* Sc4Pd2AuIn in R-3m, (11-20) slab, 7.1 Å slab: PBEsol surface energy 1.25 J/m2
* Mg2La8In in C2/m, (001) surface, 15.2 Å film: rMS-RPBEl (remark: doubtful: it includes the strain energy of another functional's geometry) surface energy 0.86 J/m2
* MgHf2C in R3m, (11-20) slab, 4.9 Å slab: PBEsol surface energy 2.15 J/m2
* Pd3In2Sb in Cmcm, (110) slab, 12.2 Å slab: optB86b-vdW (remark: doubtful: it includes the strain energy of another functional's geometry) surface energy 1.09 J/m2
* Rb2KAt3 in P-3m1, (11-20) slab, 10.4 Å slab: PET-MAD-S 1.6 (machine-learned potential) surface energy 0.16 J/m2
* CoGe2 (cobalt digermanide) in I4/mcm, (101) slab, 9.4 Å slab: MS-PBEl (remark: doubtful: it includes the strain energy of another functional's geometry) surface energy 1.13 J/m2
* Ba2CdSb2 in Cmc2_1, (100) slab, 9.7 Å slab: r2SCAN surface energy 0.67 J/m2
* Sc4AuSe3 in P2/c, (110) slab, 9.8 Å slab: HSE06 (remark: doubtful: it includes the strain energy of another functional's geometry) surface energy 1.04 J/m2
* Ti2Nb2In in C2/m, (110) surface, 12.7 Å film: r2SCAN surface energy 2.04 J/m2
* Hf6In2S in Fm-3m, (111) slab, 15.8 Å slab: r2SCAN+D3(BJ) surface energy 2.29 J/m2
* Y5Sn3 in I4/mcm, (101) slab, 5.4 Å slab: LDA (remark: doubtful: it includes the strain energy of another functional's geometry) surface energy 1.15 J/m2
* KCaBr3 (potassium calcium bromide) in R-3, (10-11) slab, 12.5 Å slab: TM (remark: doubtful: it includes the strain energy of another functional's geometry) surface energy 0.28 J/m2
* RhPt2B in Pmmn, (100) surface, 8.3 Å film: SG4 (remark: doubtful: it includes the strain energy of another functional's geometry) surface energy 2.22 J/m2
* CrB-type manganese monoboride, (001) slab, 8.8 Å slab: HSE06 (remark: doubtful: it includes the strain energy of another functional's geometry) surface energy 2.50 J/m2
* Li2BaAs2 in I4/mmm, (100) slab, 13.5 Å slab: PBEsol surface energy 0.87 J/m2
* Ca5ZnPb3 in P6_3/mcm, (11-20) slab, 9.4 Å slab: HSE03 (remark: doubtful: it includes the strain energy of another functional's geometry) surface energy 0.77 J/m2
* KTaN2 in I-42d, (110) slab, 6.1 Å slab: r2SCAN+rVV10 surface energy 1.97 J/m2
* ScInN2 in Pmc21, (010) surface, 12.2 Å film: PET-OMAD-S (machine-learned potential) surface energy 1.36 J/m2
* NaTmS2 in R-3m, (11-20) slab, 3.9 Å slab: MACE-MPA-0 (machine-learned potential) surface energy 0.64 J/m2
* SrPdAl3 in I4mm, (100) slab, 6.5 Å slab: MACE-MPA-0 (machine-learned potential) surface energy 0.95 J/m2
* In2GaP2Sb in I-4m2, (100) slab, 10.5 Å slab: SCAN+rVV10 (remark: doubtful: it includes the strain energy of another functional's geometry) surface energy 0.65 J/m2
* CoCu3Sn6 in P2_1/c, (001) slab, 13.7 Å slab: r2SCAN surface energy 0.77 J/m2
* Y2GaSi2 in Immm, (100) surface, 6.0 Å film: SCAN+rVV10 (remark: doubtful: it includes the strain energy of another functional's geometry) surface energy 1.54 J/m2
* Ca2NbN3 in C2/c, (001) slab, 5.3 Å slab: LDA (remark: doubtful: it includes the strain energy of another functional's geometry) surface energy 1.57 J/m2